{"compound": "CuPt-ordered InGaP2", "space_group": "R3m", "method": "GGA-PBEsol", "mean atomic volume [Å³ per atom]": 23}
{"compound": "TiSi (titanium monosilicide)", "space_group": "Cmmm", "system": "+0.5% equibiaxial strain in (010)", "method": "GGA-PBEsol", "mean atomic volume [Å³ per atom]": 14}